a-Si₃N₄ with 4.3 NH₂/nm² and 4.3 NH/nm², reaction [C4H11O3Si]* + Mo(CO)6 → [C4H11O3Si]Mo(CO)5* + CO at a full inhibitor layer of butyltrihydroxysilane (bound by Si(nBu)(OH)3 + NH2* → SiC4H11O3* + NH3; 3.4 per nm²), 1.16 nm² supercell, gas pressure 10 Pa by transition-state theory on rev-vdW-DF2//r²SCAN+rVV10 (remark: not checked against measurements; from a constrained structure, not a true saddle; its edge-sharing tetrahedra may be unusually reactive; one patch of a glass that a learned potential made; the separated products may be too high; the slab has a lower form; with estimated vibrations) -> log10 of the net turnover frequency in s⁻¹ at 150 °C, neglecting competing reactions -18.2, log10 of the net turnover frequency in s⁻¹ at 250 °C, neglecting competing reactions -14.8, log10 of the net turnover frequency in s⁻¹ at 350 °C, neglecting competing reactions -12.4
amorphous SiO₂ surface bearing 4.1 OH groups per nm², reaction [CHO2]* + Hf(NMe2)4 → NMe2* + [CHO2]Hf(NMe2)3 (Hf(NMe2)4 = tetrakis(dimethylamido)hafnium) at a full inhibitor layer of HCOOH (bound by HCOOH + OH* → CHO2* + H2O; 4.1 per nm²), 1.45 nm² supercell, gas pressure 10 Pa by transition-state theory on ωB97M-V//r²SCAN+rVV10 (remark: not checked against measurements; an unconfirmed saddle; one patch of a glass that a learned potential made; the slab has a lower form; with estimated vibrations) -> log10 of the net turnover frequency in s⁻¹ at 150 °C, neglecting competing reactions -8.1, log10 of the net turnover frequency in s⁻¹ at 250 °C, neglecting competing reactions -7.6, log10 of the net turnover frequency in s⁻¹ at 350 °C, neglecting competing reactions -7.2
pristine W(110), reaction [CH3S]* + Mo(CO)6 → [CH3S]Mo(CO)5* + CO at a full inhibitor layer of methanethiol (bound by MeSH → CH3S* + ½ H2; 8.1 per nm²), 1.48 nm² supercell, gas pressure 10 Pa by transition-state theory on optB88-vdW//r²SCAN+rVV10 (remark: not checked against measurements; a higher saddle may lie on the way; a product has no bond to the surface, and might desorb; from a constrained structure, not a true saddle; with estimated vibrations) -> log10 of the net turnover frequency in s⁻¹ at 150 °C, neglecting competing reactions -32.5, log10 of the net turnover frequency in s⁻¹ at 250 °C, neglecting competing reactions -26.8, log10 of the net turnover frequency in s⁻¹ at 350 °C, neglecting competing reactions -22.9
Ru(0001)-(2×2)-O (0.25 ML, hcp sites), reaction Hf(NMe2)4 → Hf(NMe2)3* + NMe2* (Hf(NMe2)4 = tetrakis(dimethylamido)hafnium), 1.01 nm² supercell, gas pressure 10 Pa by transition-state theory on rev-vdW-DF2//r²SCAN+rVV10 (remark: this method missed its lab check on sticking probabilities; crowded by its periodic images; the product can fall back, so it assumes a further step that takes 1 s; the saddle may be that of another motion) -> log10 of the net turnover frequency in s⁻¹ at 150 °C, neglecting competing reactions -0.9, log10 of the net turnover frequency in s⁻¹ at 250 °C, neglecting competing reactions -0.5, log10 of the net turnover frequency in s⁻¹ at 350 °C, neglecting competing reactions -0.4, log10 of the net turnover frequency in s⁻¹ at 450 °C, neglecting competing reactions -2.4